According to r2SCAN meta-GGA, Ni4In3Sn3Sb2 in R3m has a ρ of 8.172 g cm⁻³, a mean nearest-neighbour (NN) spacing of 2.656 Å, a length of lattice vector a of 4.382 Å, a c-axis lattice parameter of 43.21 Å and a mean Ni-site bond distance (CN = 8) of 2.691 Å. At the GGA-PBEsol level, Ni3Au in Pm-3m shows a ρ of 12.85 g cm⁻³, a mean nearest-neighbour (NN) spacing of 2.573 Å, a length of lattice vector a of 3.639 Å and a mean Ni-site bond distance (CN = 12) of 2.573 Å.